Simulation summary

According to r²SCAN, Cs2TcF6 in P-3m1, #164 (at T = 300 K) has an a-axis phonon thermal conductivity κph of 1.1 W/(m·K), a κph ∥ b of 1.1 W/(m·K) and a LTC along the c-axis of 0.81 W/(m·K).

According to HSE06 with spin–orbit coupling, conduction electrons in AuSn2As3 in Cc, #9 has a highest power factor normalised by the relaxation time at room temperature of 9.5 ×10¹⁰ W/(m K² s), a highest power factor normalised by the relaxation time at 600 K of 27 ×10¹⁰ W/(m K² s) and a highest power factor normalised by the relaxation time at 900 K of 52 ×10¹⁰ W/(m K² s).

According to r²SCAN, Na3In(PO4)2 in C2/m, #12 has a calculated lowest direct bandgap of 4.53 eV.

At the r²SCAN level, TiP2S6 in Fdd2, #43 (remark: signs depend on the cell's orientation) shows a SHG tensor component d33 of 43.8 pm/V, a SHG tensor component d32 of -38.0 pm/V and a SHG tensor component d31 of -7.36 pm/V.